formula & symmetry & system & method & remark & result \\
\hline
PbHg$_4$S$_5$ & I4/mmm, No. 139 & pressure: 1 GPa & LDA & - & mean density of states in a window of roughly ±0.2 eV centred on E$_F$ 0.276 states/eV per atom \\
Mg$_4$Au$_3$Pb & R$\bar{3}$m, No. 166 & - & r2SCAN+rVV10 & doubtful: it includes the strain energy of another functional's geometry & E$_f$ -0.4 eV atom⁻¹ \\
orthorhombic BeSiN2 & Pna21 & -1.6% uniaxial strain along [010] & HSE06@PBE & - & calculated energy band gap 6.4 eV \\
Ta$_2$OsIr$_2$NiZn$_2$ & C222, No. 21 & ordered, space group C222 & BEEF-vdW & - & mean density of states in a window of roughly ±0.4 eV centred on E$_F$ 0.422 states/eV per atom \\
In$_5$GaN$_2$As$_4$ & Cm, No. 8 & (010)-plane biaxial strain: -2% & GAM & - & atomic volume 24 A^3/atom \\
ZnHg$_3$STe$_3$ & Pmm2, No. 25 & - & PET-OMAD-S (machine-learned potential) & - & G$_{VRH}$ 14.40 GPa; Hill-averaged Young's modulus 39.06 GPa; isotropic Poisson ratio (VRH) 0.356; longitudinal sound speed in the polycrystalline material 2.944 km s⁻¹; transverse wave speed c$_T$ in a polycrystalline solid 1.391 km s⁻¹; Debye temperature Θ$_D$ from the average sound velocity 149.7 K \\
YLuSb & P4/nmm, No. 129 & - & HSE06 & - & mean density of states in a window of roughly ±0.2 eV centred on E$_F$ 0.543 states/eV per atom \\
C8H8O2Te2 & P-1 & - & r2SCAN & doubtful: it includes the strain energy of another functional's geometry & E$_f$ -0.1 eV atom⁻¹ \\
CoCu$_5$ & P2/m, No. 10 & - & PBEsol & - & bulk modulus B$_0$ 178 GPa \\
Ag2HgSiSe4 & Pmn21 & - & PET-OMAD-S (machine-learned potential) & - & atomic volume 25 A^3/atom \\
Mo$_3$VSe$_4$Te$_4$ & Pm, No. 6 & - & r2SCAN+rVV10 & - & calculated energy band gap 0.0 eV \\
HfSn4Se10 & P-3m1 & +0.5% biaxial strain in the (0001) plane & r2SCAN+D3(BJ) & - & unit cell dimension a 3.827 Å; c-axis lattice parameter 31.02 Å; ρ$_{calc}$ 6.088 g/cm^3; mean NN distance 2.706 Å; smallest first-neighbour distance of hafnium 2.681 Å; longest center-to-vertex distance in the Hf coordination polyhedron 2.681 Å \\
Cd2Al2O5 & R3m & - & MACE-MPA-0 (machine-learned potential) & - & E$_f$ -2.1 eV atom⁻¹ \\
ordered Hf$_{0.75}$Zr$_{0.25}$Fe & P4/mmm, No. 123 & - & r2SCAN-L & - & calculated energy band gap 0.0 eV \\
C6H10BrNO2 & P-1 & - & r2SCAN+D3(BJ) & - & calculated energy band gap 4.8 eV \\
Zn6Te5S & I222 & - & MACE-MPA-0 (machine-learned potential) & - & bulk modulus B$_0$ 54 GPa \\
SrHOBr & P6$_3$mc, No. 186 & - & HSE06 & - & calculated energy band gap 5.8 eV \\
KRuO$_3$ & P2$_1$/m, No. 11 & - & SevenNet-0 (machine-learned potential) & - & E$_f$ -1.2 eV atom⁻¹ \\
MgPd$_4$Zn$_2$Ga & Amm2, No. 38 & - & PBEsol & doubtful: it relaxed to a cell whose proportions differ from the given one's by over 8% & calculated energy band gap 0.0 eV \\
SnGe5Pb2 & Pmm2 & - & r2SCAN & - & mean density of states in a window of roughly ±0.2 eV centred on E$_F$ 0.118 states/eV per atom \\
NaBaLaBr6 & P3 & - & r2SCAN & doubtful & hole conductivity effective mass (directional harmonic mean) 0.913 m_e \\
MnVSe3 & P21/m & - & r2SCAN+rVV10 & - & atomic volume 20 A^3/atom \\
BaSr$_3$Ce$_2$O$_6$ & C2, No. 5 & - & r2SCAN & - & mean density of states in a window of roughly ±0.4 eV centred on E$_F$ 0.405 states/eV per atom; spin polarization P close to the Fermi level 35.50 %; highest spin magnetic moment among all atomic sites 0.966 μ_B \\
C$_8$H$_8$N$_2$S$_2$ & C2/c, No. 15 & pressure: 3 GPa & GW (G0W0 from PBEsol) & - & calculated energy band gap 2.1 eV \\